{"formula": "vacancy of O at the head-to-tail 90° domain wall on (011) in polar orthorhombic (Pca21) Hf0.5Zr0.5O2", "case": "a twin that exchanges b and c, by the operation (a,c,b), cations ordered in planes that alternate along a, charge 0, defect at (0.25, 0.75, 0.75) of the non-polar parent's cell, 3-fold O site, one defect per 75 Å² of wall, wall moving with oxygen staying in its cation tetrahedron", "xc": "r2SCAN+rVV10", "remark": "not checked against measurements", "pristine-wall migration barrier for the same area of wall [eV]": 0.067}
{"formula": "Si dopant on the Hf site at the 180° (010) domain wall in orthorhombic Pca2_1 Hf0.5Zr0.5O2", "case": "with the tetragonal pattern reversed and the polar layers in register, which is locally Pbca, cations ordered in planes that alternate along c, at +1% biaxial strain across the polar axis, charge 0, defect at (0, 0, 0) of the non-polar parent's cell, one defect per 53 Å² of wall, wall moving with oxygen crossing the cation plane", "xc": "HSE06 on r2SCAN+rVV10 geometries", "remark": "not checked against measurements", "pristine-wall migration barrier for the same area of wall [eV]": 0.897}
{"formula": "Gd dopant on the Hf site at the 180° (110) domain wall in orthorhombic Pca2_1 Hf0.5Zr0.5O2", "case": "tetragonal component reversed, polar layers kept in register, c-axis alternation of cation planes, charge -1, site (0, 0, 0) in fractional coordinates of the non-polar parent cell, 74 Å² of wall for each defect, switching path with O crossing the cation plane", "xc": "HSE06 on r2SCAN+rVV10 geometries", "remark": "not checked against measurements; depends on the cell's width", "pristine-wall migration barrier for the same area of wall [eV]": 0.283}